Calculated properties

| compound | space group | case | method | remark | result |
|---|---|---|---|---|---|
| hydrogenated amorphous silicon nitride (SiN:H) with 20% H (modelled as Si44N62H26) | - | reaction Si-H + HBr → Si-Br + H2 of one molecule with one Si-H bond, mean over 3 typical bonds | rev-vdW-DF2 on r²SCAN+rVV10 geometries | the same calculation in r2SCAN+rVV10 missed its lab check on reaction energies; the glass is a bond-switching model; many such bonds gave no path | ΔE_r (free gas + empty glass → reacted glass + free gaseous byproduct, < 0 if favorable) 0.03 eV |
| rearranged form of bare β-Ga2O3(010) | - | A = 1.37 nm² per surface cell | r²SCAN+rVV10 | - | energy of the highest occupied electronic state in the slab's upper half, with the vacuum level at zero -7.34 eV; local LUMO energy in the slab's upper half (vacuum level as zero) -4.66 eV |
| α-cristobalite SiO2(101) with 4.9 single silanols per nm², after adsorbing 1.2 HCl per nm² | - | 1.63 nm² cell | RPBE//r²SCAN+rVV10 | - | change in the vacuum level from the unmodified surface, with potentials aligned deep in the slab 0.29 eV |
| the gas-phase dissociative ionization e⁻ + SeH(NEtMe) → SeH⁺ + NEtMe + 2 e⁻ | - | - | r²SCAN-D4//ωB97X-D3(BJ) | not checked against measurements | thermochemical threshold E_th(0 K) 11.62 eV |
| SiMe3Cl adsorbed on Si(100)-(2×1), with one OH and one H on each dimer, and every OH on the same side of the row | - | not dissociated, surface concentration 0.85E14 cm-2 | RPA+rSE@PBEsol//r²SCAN+rVV10 | not checked against measurements | adsorption energy, defined as E(adsorbate/surface) − E(surface) − E(free adsorbate) -0.48 eV |
| H_i in a-InGaZnO4 (quench rate 270 K/ps) | - | O-site average, local bonding environment 2 In/1 Ga/1 Zn | DFT (r2SCAN) | a learned potential made the glass; not checked against measurements | E − ⟨E⟩ over O sites at q = +1 0.13 eV |
| an isolated pair of neutral He and Xe atoms | - | lowest electronic state found, the interaction energy over the bare nuclei's repulsion | scalar-relativistic r²SCAN | this method missed its lab check on noble gases' repulsion below 80 eV | interatomic screening function at 2.4 Å separation 0.000703; interatomic screening function at 2.6 Å separation 0.000387; interatomic screening function at 2.8 Å separation 0.000209; interatomic screening function at 3 Å separation 0.000112; interatomic screening function at 3.25 Å separation 5.09e-05 |
| inward diffusion of O at the Rh(110) surface | - | 1.6 O atoms/nm², from its most stable site on the surface to that up to 2.15 Å deep | r²SCAN+rVV10 + harmonic transition-state theory on rescaled rev-vdW-DF2 geometries and vibrations | - | lg(k/s⁻¹) at 200 °C -26.7; lg(k/s⁻¹) at 300 °C -19.8; lg(k/s⁻¹) at 400 °C -15.0 |
| Br-doped stepped Ir(211) (one dopant atom on the Ir site 4.6 Å below the surface) | - | - | BEEF-vdW on rescaled rev-vdW-DF2 geometries | the same calculation in rev-vdW-DF2 missed its lab check on pure metals | E_sub (Br from HBr(g) − ½H2(g), Ir to Ir(s)) 4.97 eV |
| OH adsorbed on Al-terminated θ-CuAl2(001) | - | lateral cell area: 1.46 nm² | rev-vdW-DF2 | lies above a mixture of thinner and denser layers in rev-vdW-DF2 | work function at an adsorbate density of 2.7 nm⁻² 3.55 eV; Bader net charge per adsorbed species (mean) at 2.7/nm² -0.94 e |
| elementary step SiF2N(CH3)2* + * → N(CH3)2* + SiF2* on Si-terminated TiSi2(111) in the C54 phase | - | - | rev-vdW-DF2 | not checked against measurements | ΔE_r (each adsorbed species calculated separately) 0.55 eV |
| unimolecular decomposition of PH2Br(g) to PH2(g) and Br(g) | - | - | PBE0-D3(BJ)//ωB97X-D3(BJ) | not checked against measurements | BDE(0 K) 2.74 eV |
| substitutional Nb_Hf defect at the (010) 180° domain wall of Pca2_1 HfO2 | - | defect of charge +1 at (0, 0, 0) in paraelectric parent coordinates, one per 53 Å² of Pbca-like wall, tetragonal pattern inverted, polar layers unshifted, oxygen traversing the cation plane as the wall advances | r²SCAN+rVV10 | not checked against measurements | DW migration barrier, defect-free, same wall area 0.826 eV |
| otherwise H-covered Si(001)-2×1 | - | reaction Si3H8(g) → SiH(SiH3)2* + H* (dissociative adsorption; SiH(SiH3)2 goes to the Ge atom and H to the Si atom) at the two atoms of one dimer (bare Si and bare Ge), 2.36 nm² cell | r²SCAN+rVV10 | - | bond distance of the new Si-Ge bond in the product state 2.39 Å; bond distance of the new H-Si bond in the product state 1.49 Å |
| O dangling bond (backed by one Si) near the interface of SiO2 on Si(001) | - | 3.8 Å into the amorphous SiO2 from interface 1, total charge 0, reaction: O-H + H′2 → O-H′ + HH′ | HSE06 + transition-state theory with a kT/h prefactor | one path at one site in one model; the reactants have a lower arrangement; this method missed its lab check | base-10 logarithm of the zero-point-corrected forward rate in s⁻¹ at 125 °C -21.7; base-10 logarithm of the zero-point-corrected forward rate in s⁻¹ at 400 °C -7.3 |
| β-Si3N4 | - | V(N)-V(Si), 3-fold Si-coordinated N site, mean distance 1.73 Å, total magnetic moment 1 μB for q = 0 and 0 μB for q = -1, metastable configuration for q = -1 | hybrid DFT (HSE06) | such values missed their lab check | Franck–Condon energy E_FC in final charge state 0, from the ground-state geometry of initial charge state -1 0.72 eV; Huang–Rhys factor in charge state 0, starting from the geometry of charge state -1 12; effective vibrational energy ħΩ of the charge 0 state along the 0/-1 configuration coordinate 50 meV; Franck–Condon energy E_FC in final charge state -1, from the ground-state geometry of initial charge state 0 0.91 eV; Huang–Rhys factor in charge state -1, starting from the geometry of charge state 0 14; effective vibrational energy ħΩ of the charge -1 state along the 0/-1 configuration coordinate 54 meV |
| HNO2 in an aqueous medium | - | singlet, protonated at O; ligand, in any protonation state: nitrite | B3LYP-D4/C-PCM with no outer waters | - | bond distance d(O–H) for the H with the most positive atomic charge 0.979 Å; E_ZPE 52.6 kJ/mol |
| a-In-Ga-O (cation ratio In:Ga = 2:1) | - | In atom (bonded to 6 O at 2.08 to 2.35 Å) (the higher in coupling of 2 such), pristine, quenched model 2 | r²SCAN with semicore states | such values missed their lab check, which had only other elements; a learned potential made the glass | C_Q (e²qQ/h) of ¹¹⁵In 216 MHz |
| amorphous In-Ga-Zn oxide (In:Ga:Zn = 3:1:1) | - | O atom (of a hydroxyl; neighbours Ga at 2.15 Å (which has 5 O), In at 2.16 Å (5 O); H at 0.967 Å; 0.97 Å from the defect) at interstitial H (charge +1; as a hydroxyl; nearest metals Ga at 2.6 Å, In at 2.6 Å, In at 2.6 Å, In at 3.0 Å and Zn at 3.2 Å), 1 eV broadening, energy scale calibrated to ZnO's measured peak | LAK with a full core hole on r²SCAN geometries | such values missed their lab check; a learned potential made the glass | O K-edge absorption threshold (taken at a cross-section of 0.25 Mb) 532.31 eV; absorption-weighted mean photon energy ⟨E⟩ at the O K edge from 528 to 548 eV 538.94 eV; O K-edge XAS peak position (1st of 2 peaks) 536.5 eV; O K-edge absorption peak energy (2nd of 2 peaks) 540.7 eV |
| WAl5 | P6322 | (10-11) surface, outer planes as cut: Al/Al/Al/Al at depths of 0.0/0.3/0.6/1.0 Å, number 1 by rising energy of 3 such terminations, which differ deeper down | optB88-vdW//rev-vdW-DF2 | not checked against measurements | specific surface energy (at mid-range chemical potentials) 1.4 J m-2 |
| gas-phase EI fragmentation pathway Nb(O)H3 + e⁻ → Nb(O)H2 + H⁺ + 2e⁻ | - | - | CCSD(T)//ωB97X-D3(BJ) | not checked against measurements; some of this molecule's thresholds have a large triples correction | thermochemical threshold E_th(0 K) 16.56 eV |
| PtSbSe | P2_13, No. 198 | r2SCAN lattice parameters and atomic positions | DFT (r2SCAN) | - | mean Fermi velocity v_F 4.82 ×10⁵ m/s |
| amorphous In-Ga-Zn oxide (In:Ga:Zn = 2:1:1) | - | H atom (of a hydroxyl; nearest O at 1.012 and 1.56 Å; its O has Ga at 1.89 Å (which has 4 O), Zn at 2.17 Å (5 O), In at 2.19 Å (5 O)) at interstitial H (charge +1; as a hydroxyl; nearest metals Ga at 2.5 Å, In at 2.6 Å, In at 2.6 Å, Zn at 2.8 Å and In at 2.9 Å) | DFT (r2SCAN) | such values missed their lab check, which had only other elements; a learned potential made the glass | C_Q(²H) 0.161 MHz; quadrupolar asymmetry parameter η_Q 0.05 |
| Al(C2H5)3 + Al(CH3)3 → Al(C2H5)2(CH3) + Al(C2H5)(CH3)2 (gas-phase ligand exchange) | - | - | ωB97X-D3(BJ) | - | reaction entropy change ΔS at 298 K and a pressure of 1 bar 22.0 J/(mol K); change in zero-point energy on reaction 0.4 kJ/mol |
| CsCl-type RuAl | - | Fe(Ru) defect | DFT-PBEsol | not checked against measurements | hydrostatic strain-induced shift in formation energy at ΔV/V = -1.5% -32 meV; hydrostatic strain-induced shift in formation energy at ΔV/V = +1.5% 25 meV; change in defect formation energy at -2% biaxial strain in the (001) plane -56 meV; change in defect formation energy at +2% biaxial strain in the (001) plane 24 meV; strain-induced shift in formation energy, uniaxial stress along [100], ε = -1% -8 meV; strain-induced shift in formation energy, uniaxial stress along [100], ε = +1% 6 meV |
| Pd4 cluster adsorbed on clean alpha-Al2O3(0001) | - | energetically preferred flat adsorption geometry | r²SCAN+rVV10 | the flat form isn't level | shortest intracluster Pd–Pd distance 2.48 Å; d_min to surface O 2.18 Å; net Bader charge of the cluster -0.31 e; Hirshfeld net spin population N↑ − N↓ of the cluster 0.1 Bohr magnetons; binding energy of the cluster to the surface, relative to the free cluster in the same frozen geometry (positive if bound) 4.13 eV |
| AlH2Cp adsorbed on Al/Ni-terminated NiAl(110) | - | - | detailed balance with unit sticking on optB88-vdW//rev-vdW-DF2 | the same calculation in rev-vdW-DF2 missed its lab check on binding energies; some starts fell apart, so it may be short-lived | log10 of the desorption rate constant in s⁻¹ at 200 °C -3.2; log10 of the desorption rate constant in s⁻¹ at 300 °C 0.3; log10 of the desorption rate constant in s⁻¹ at 400 °C 2.7 |
| [Ru(NH3)2(H2O)4]³⁺ in aqueous solution | - | octahedral coordination, spin doublet | B3LYP-D4/C-PCM with 12 explicit outer waters | - | mean length of the Ru–ammine bonds 2.080 Å; average Ru–OH₂ bond length 2.071 Å; n_HB donated to outer-shell waters 12; number of hydrogen bonds accepted from outer-sphere water molecules 1 |
| ferroelectric orthorhombic (Pca2_1) Hf0.5Zr0.5O2(001) sandwiched between short-circuited Si-terminated MoSi2(001) electrodes | - | 8 cation planes thick, ordered alloy, tetragonal MoSi2 strained to fit the film, abrupt single-domain model, polarization counted from cubic fluorite | r²SCAN+rVV10 | not checked against measurements | zero-field out-of-plane polarisation of the structure at the film centre, referenced to the cubic fluorite phase 63.2 μC/cm²; D at the film center 65.0 μC/cm²; relative change in out-of-plane lattice spacing from bulk to film center at the same in-plane lattice -0.4 %; mean out-of-plane polar shift between the cation and anion sublattices in the bulk 0.29 Å |
| adsorbed NH2 on the distorted bare c-TaN(100) surface | - | not dissociated, surface concentration 0.65E14 cm-2 | RPA@PBEsol//r²SCAN+rVV10 | not checked against measurements; the thin slab distorts; the surface is metastable, as it has a lower form | adsorption energy, defined as E(adsorbate/surface) − E(surface) − E(free adsorbate) -3.52 eV |
| bismuth palladium oxide Bi2PdO4 | I4cm, No. 108 | r2SCAN lattice parameters and atomic positions | r²SCAN with spin–orbit coupling + Boltzmann transport with a constant mean free path | the same calculation in r2SCAN missed its lab check; it has a gap, or nearly one, in some functional, so may be no metal | ordinary Hall coefficient R_0 at 295 K in a weak field parallel to a (negative for electron-like carriers) 14.5 ×10⁻¹⁰ m³/C; low-field ordinary Hall coefficient R_H at 295 K for B ∥ c -59.8 ×10⁻¹⁰ m³/C; direction-averaged initial slope dρ_H/dB of the ordinary Hall resistivity at 295 K (negative if electron-like) -10.3 ×10⁻¹⁰ m³/C |
| SiHI* → SiH* + I* on the Si-terminated NbSi2(10-12) surface | - | - | rev-vdW-DF2 | this method missed its lab check; the saddle is mainly another motion than the bond's breaking | activation barrier relative to the adsorbed reactant 0.51 eV |